## amorphous phase of InGaZnO$_{4}$ (3 K/ps quench), Ga atom (neighbours O at 1.82, 1.85 and 1.87 Å; nearest metal Zn at 3.04 Å; 1.8 Å from the defect) with the most spin in its sphere at an O vacancy (charge +1; the missing O was bonded to 1 In and 2 Ga; nearest metals Ga at 1.8 Å, Ga at 2.0 Å, In at 2.5 Å, In at 3.2 Å and Ga at 3.7 Å)
HSE06 on r2SCAN geometries results
remark: not checked against measurements; a learned potential made the glass; this method's Ga and In couplings were 30 to 70% too small in two measured radicals; the isotropic part lacks core polarization; this form is never the stable one in HSE06
Fermi contact term of the ⁶⁹Ga nucleus: 998 MHz
principal ⁶⁹Ga hyperfine coupling constant of smallest magnitude: 942 MHz
⁶⁹Ga hyperfine coupling A$_{yy}$ (intermediate-magnitude principal value): 944 MHz
principal value of A(⁶⁹Ga) with the largest magnitude: 1108 MHz

## a-Ga$_{2}$O$_{3}$, Ga atom (neighbours O at 1.86, 1.90 and 1.92 Å; H at 1.58 Å; nearest metal Ga at 3.02 Å; 1.58 Å from the defect) at an O vacancy holding one H (charge 0; as H on metal; the missing O was bonded to 3 Ga; nearest metals Ga at 1.9 Å, Ga at 2.0 Å, Ga at 2.4 Å, Ga at 3.4 Å and Ga at 3.6 Å)
r2SCAN results
remark: not checked against measurements; a learned potential made the glass; it may ionize in a larger cell; this method's Ga and In couplings were 30 to 70% too small in two measured radicals; the isotropic part lacks core polarization; this form is never the stable one in HSE06
Fermi contact term of the ⁶⁹Ga nucleus: 1143 MHz
principal ⁶⁹Ga hyperfine coupling constant of smallest magnitude: 1123 MHz
⁶⁹Ga hyperfine coupling A$_{yy}$ (intermediate-magnitude principal value): 1124 MHz
principal value of A(⁶⁹Ga) with the largest magnitude: 1181 MHz